{"formula": "Si(111), with one H on each top Si atom", "case": "etch step (*Si)GeH2F + H(g) → *Si• + GeH3F(g) (H• breaking the last Ge-Si back bond, from the Ge side), 1.15 nm² cell", "xc": "r²SCAN+rVV10", "remark": "this method missed its lab check on barriers; no saddle was found; semilocal DFT tends to lower or remove radicals' barriers", "barrier height above the first point on the reaction path [eV]": 0.00, "overall activation barrier including desorption (largest uphill energy difference from any state to a later one) [eV]": 0.25}
{"formula": "amorphous SiO₂ surface with an OH density of 4.1 nm⁻²", "case": "reaction OH* + BuNH2 → C4H10N* + H2O (BuNH2 = butylamine), cell footprint 1.45 nm²", "xc": "optB88-vdW//r²SCAN+rVV10", "remark": "r2SCAN+rVV10 missed its lab check on barriers; a lower path may exist; one patch of a glass that a learned potential made; the slab has a lower form", "transition-state energy relative to the adsorbed state [eV]": 1.77, "transition-state energy relative to the separated reactants [eV]": 0.27}